At the r2SCAN+rVV10 level, NbS (P-6m2, #187) shows a bulk modulus of 194 GPa.
At the r2SCAN+rVV10 level, GaAl3Sb4 (P-43m) shows a volume of 29.0 Å³/atom.
At the r2SCAN level, NaKO (P4/nmm, #129) shows a volume of 16.2 Å³/atom.
At the r2SCAN level, the (10-11) surface of ScZrMnNi3 (R3m) shows an adsorption energy of H by r2SCAN of -1.066 eV, an adsorption energy of CO by r2SCAN of -2.92 eV and an adsorption energy of H less that of CO by r2SCAN of 1.85 eV.
According to optB86b-vdW, GeAs4Se7 (P-3m1, #164) has a net moment of 0.00 μB/atom.
At the the study of adsorption in HSE06+D4 (starting from r2SCAN's structures) level, the (010) surface of BaCrN2 (Cmce) shows an adsorption energy of Cl by HSE06+D4 of -2.53 eV.
At the r2SCAN level, the (115) surface plane of Fe8Tc (Fmmm, #69) shows a surface energy of 2.58 J/m2.
At the HSE06 level, SnAg2Te3 (Cc, #9) shows a calculated least direct gap of 0.30 eV.